Task: estimate the a mean-field microkinetic model on r2SCAN+rVV10//rev-vdW-DF2 (worse than guessing on published processes) result for ABC-type thermal ALD of Ir on Ir(111) (A = IrCl3, B = O2, C = CH3OH) (doses: 10 Pa for 2 s then 100 Pa for 10 s then 100 Pa for 10 s, with 5 s purges) (remark: this model missed its lab check; unlimited, CVD-like growth from an endless supply of gas, with solid IrO2 favoured).
Answer: net Ir growth per cycle (300 °C) 0.21 atoms/nm²